crystal  symmetry  system  functional  remark  result
SnSb2TeSe3  P1  -  r2SCAN+rVV10  -  density 6.013 g cm⁻³; average distance from each atom to its closest neighbor 2.883 Å; unit cell dimension a 7.184 Å; length of lattice vector b 7.188 Å; c lattice constant 13.69 Å; mean nearest-neighbour (NN) distance of tellurium for a coordination number of 3 2.986 Å
rock-salt SnTe  Fm-3m  (11-20) surface, 13.3 Å film  DFT (PBEsol)  -  surface energy 0.34 J/m²
In4GaAl3N8  Pm  neutral Al interstitial, 32-atom cell  r2SCAN meta-GGA  -  displacement d_max of the most displaced host atom 2.665 Å
Zn4Ir4YLa3Ca4  C2  -  DFT (PBEsol)  -  DOS within ~0.4 eV of E_F 0.644 states/eV per atom; ΔH_mix relative to CaLaIrZn (Amm2) and CaYIrZn (Amm2) 0.280 meV atom⁻¹
Ga2V8C3N3  P-3m1  -  optB88-vdW  -  DOS within ~0.4 eV of E_F 0.645 states/eV per atom
In2PdLa3Mg3(10-10)  P-62m  13.2 Å film  BEEF-vdW  doubtful: it includes the strain energy of another functional's geometry  surface energy 0.99 J/m²
Zr8C3N4O  R-3m  substitutional Si impurity at the C site, 1 in 6  DFT (PBEsol)  -  DOS within ~0.4 eV of E_F 0.289 states/eV per atom
GaAgTe2  I-42d  substitutional Ta impurity at the Ag site, 1 in 8  r2SCAN+rVV10  -  substitution energy E_sub 3.08 eV
Al8Cd2As7PS2  Pm  -  DFT (PBEsol)  doubtful  electron band mass 0.34 m₀
Ca8Y  I4/mmm  neutral Y-on-Ca antisite (next to 10 Ca and 2 Y), 27-atom cell  r2SCAN meta-GGA  -  DOS within ~0.4 eV of E_F 1.280 states/eV per atom
Hg2Rh  P4/mmm  substitutional Cd impurity at the Hg site, 1 in 16  WC  doubtful: it includes the strain energy of another functional's geometry  substitution energy E_sub -0.34 eV
GaTe  R-3m  sheet, 3 layers  HSE06+D3  -  conduction band minimum below the vacuum level 3.81 eV
Ga2Zn3Ag2(001)  C2/m  19.6 Å film  r2SCAN+SOC  -  vacuum work function 4.47 eV
AlMg2NaS4(100)  I-42m  6.0 Å film  DFT (PBEsol)  -  VBM depth below vacuum 5.74 eV
Ni2Co3Rh  Pm  -  HSEsol  -  net spin moment 1.44 Bohr magnetons per atom
rock-salt PbPo(110)  -  11.6 Å film  TASK  -  calculated minimum direct energy gap 0.822 eV
Pt2La3Si4  C2/m  -  rSCAN  -  DOS within ~0.4 eV of E_F 0.543 states/eV per atom
Al2W2MoTa3  I4mm  -  r2SCAN meta-GGA  -  bulk modulus B 212 GPa
MnLa2MgO6(11-20)  R-3  8.2 Å film  r2SCAN meta-GGA  -  VBM depth below vacuum 6.00 eV
Zn7PdCa2  P-4m2  neutral B interstitial defect, 30-atom cell  DFT (PBEsol)  -  DOS within ~0.4 eV of E_F 0.422 states/eV per atom
BiCuSrS3  P21/m  -  r2SCAN meta-GGA  -  unit cell dimension a 8.473 Å; length of lattice vector b 3.974 Å; c lattice constant 8.667 Å; density 5.322 g cm⁻³; average distance from each atom to its closest neighbor 2.634 Å; conventional-cell β 102.7 degrees
FeCr4Nb5(101)  P4/mmm  12.0 Å film  HSE06 hybrid DFT  -  vacuum work function 3.88 eV
AlZn2Ti5  I4/mmm  substitutional Nb impurity at the Ti site (next to 4 Al and 8 Ti), 1 in 20  DFT (PBEsol)  doubtful: it relaxed to a cell whose proportions differ from the given one's by over 8%  substitution energy E_sub 0.12 eV
Mo3TiZr2N6  P312  substitutional O impurity at the N site, 1 in 18  DFT (PBEsol)  -  substitution energy E_sub -1.65 eV
RuPtP  F-43m  (110) surface, 15.7 Å film  r2SCAN+SOC  -  surface energy 1.84 J/m²
Ir7Ti4Ge6  Im-3m  neutral Ge antisite on the Ti site, 34-atom cell  r2SCAN meta-GGA  -  average outward movement of the atoms coordinating the defect site 0.034 Å; displacement d_max of the most displaced host atom 0.068 Å
hexagonal WC  P-6m2  Nb substituting for W, 1 in 18  HSE06 hybrid DFT  -  substitution energy E_sub 0.04 eV
Al2MgSe4  I-42m  substitutional As impurity at the Se site, 1 in 20  DD-r2SCANH  doubtful  calculated maximum gap around the Fermi energy 2.219 eV
GaHgTlF6  P312  substitutional In impurity at the Tl site, 12.5% In  HISS  -  calculated maximum gap around the Fermi energy 3.777 eV; calculated HOMO-LUMO gap 3.777 eV
Ga5InPAs5  Pm  substitutional Cd impurity at the Ga site (site 4 of 5), 1 in 10  r2SCAN meta-GGA  -  substitution energy E_sub 1.23 eV
MgScZnIn  F-43m  (110) surface, 21.6 Å film  r2SCAN meta-GGA  -  average distance from each atom to its closest neighbor 2.930 Å; slab thickness between the outermost nuclei 20.05 Å; minimum interatomic distance 2.838 Å
Ni3NbTi4Ge4  Pm  substitutional Pd impurity at the Ni site (3-fold site), 1 in 6  vdW-DF-cx  -  DOS within ~0.4 eV of E_F 0.718 states/eV per atom